Simulation summary

* 4-atom Zn nanocluster on the CH<sub>3</sub>-capped Si(111) surface, one CH<sub>3</sub> per top Si atom, lowest-energy structure found, unreacted with the surface: rev-vdW-DF2 (remark: the same calculation in r2SCAN+rVV10 missed its lab check; may include a change of the surface itself) detachment energy of one atom to an isolated adatom 0.38 eV
* a 6-atom Rh cluster on α-cristobalite SiO2(101) with 4.9 single silanols per nm², lowest form found, unreacted with the surface: GGA-PBEsol (remark: the same calculation in r2SCAN+rVV10 missed its lab check; may include a change of the surface itself; the intact adatom is only metastable; rests on an intact structure that is metastable against reacting with the surface) detachment energy of one atom to an isolated adatom 2.86 eV
* In6 cluster adsorbed on monolayer MoSe<sub>2</sub>, lowest-energy structure found, unreacted with the surface: r²SCAN+rVV10 (remark: this method missed its lab check; a larger cell may hold a lower, longer shape; the program warned about an electronic state) detachment energy of one atom to an isolated adatom 0.98 eV
* 5-atom Mn nanocluster on adsorbate-free beta-Si<sub>3</sub>N<sub>4</sub>(0001), lowest-energy structure found, unreacted with the surface: r²SCAN+rVV10 (remark: this method missed its lab check; an atom lies within the surface; the surface is metastable, as it has a lower form) detachment energy of one atom to an isolated adatom -0.72 eV
* Zn_4/NH-TiN(111) (full NH layer on the next N sites), lowest-energy structure found, unreacted with the surface: GGA-PBEsol (remark: the same calculation in r2SCAN+rVV10 missed its lab check; includes a change of depth between the clusters; an idealized termination) detachment energy of one atom to an isolated adatom 1.03 eV, binding energy relative to separate adsorbed clusters of 2 and 2 atoms (positive if bound) 1.36 eV
* a 3-atom Mo cluster on monolayer MoTe2, lowest form found, unreacted with the surface: r²SCAN+rVV10 (remark: this method missed its lab check; an atom lies within the surface; includes the cost of raising sunken adatoms to the surface; rests on an intact structure that is metastable against reacting with the surface; the flat form isn't level) detachment energy of one atom to an isolated adatom -0.35 eV